Calculated properties

crystal & symmetry & case & theory & remark & result \\
\hline
In2AlF9 & P-3m1, trigonal & - & PET-MAD-S 1.6 (machine-learned potential) & doubtful: the cell and its end members may not have kept one structure & energy of mixing from AlF3 and InF3 in the Pm-3m structure 8.454 meV/atom \\
NiSi2(111) & Fm-3m, cubic & 6.3 Å film & AM05 & doubtful: it includes the strain energy of another functional's geometry & surface energy 1.2 J/m2 \\
Cu2AgNi(110) & P4mm, tetragonal & 7.6 Å film & DFT-PBEsol & - & calculated band gap 0.0 eV \\
Sn3ZrS8 & P2/m, monoclinic & - & MACE-MPA-0+D3(BJ) (machine-learned potential) & - & shear modulus (Hill average) 25.34 GPa; Young's modulus (Hill average) 64.12 GPa \\
Ti5VN6 & C2/m & - & DFT-r2SCAN & - & density of states within about 0.4 eV of the Fermi level 0.463 states/eV per atom \\
LiGeTaO5 & C2/c, monoclinic & neutral V(Ta) center, 32-atom cell & PBE0@PBE & - & calculated widest gap near the Fermi level 2.708 eV; calculated gap between filled and empty levels 1.226 eV; net spin moment of the cell 5 μB; largest spin moment on one atom 0.538 μB \\
Sn3GeSi2N8 & Pm & neutral Ge-on-Si antisite (site 2 of 2), 28-atom cell, from the pure elements & PET-OMat-S (machine-learned potential) & - & defect formation energy 2.1 eV \\
AlGa2In2Sb5 & Cm, monoclinic & Hg(In) center (site 2 of 2), 1 in 6 & PET-MAD-S 1.6 (machine-learned potential) & - & substitution energy 0.8 eV \\
CuAu-ordered In0.5Ga0.5P & - & - & PET-OMat-S (machine-learned potential) & - & volume 24 Å³/atom \\
PtTiSi2 & Pmn2_1, orthorhombic & - & DFT-PBEsol & - & density of states within about 0.2 eV of the Fermi level 0.429 states/eV per atom \\
Hf2InTlO6 & Amm2, orthorhombic & - & MACE-MPA-0 (machine-learned potential) & - & volume 21 Å³/atom \\
ilmenite-type MgGeO3 & R-3 & (0001) surface, 9.3 Å film & DFT-r2SCAN & - & electron affinity 1.3 eV \\
tetragonal BiOBr & P4/nmm & neutral Br vacancy, 24-atom cell, from the pure elements & DFT (LDA) & doubtful: it includes the strain energy of another functional's geometry & defect formation energy 3.2 eV \\
MoW2GeSi5(010) & Cm, monoclinic & 9.1 Å film & DFT-r2SCAN & doubtful: it includes the strain energy of another functional's geometry & surface energy 2.3 J/m2 \\
AlGaIn2P3As & Cm, monoclinic & - & DFT-PBE & - & energy of mixing from Ga3AlP3As and In3AlP3As in the R3m structure 21.25 meV/atom \\
α-B(0001) & R-3m, rhombohedral & 8.3 Å film & DFT-r2SCAN & - & mean distance to the nearest neighbour 1.714 Å; distance between the film's outermost nuclei 6.774 Å; shortest distance between two atoms 1.670 Å \\